DFT (r2SCAN) gives BaCa2Pd9 [R-3m, no. 166] a bulk modulus of 109 GPa.
DFT (r2SCAN) predicts that ScHfN [P3m1, no. 156] has a bulk modulus of 139 GPa.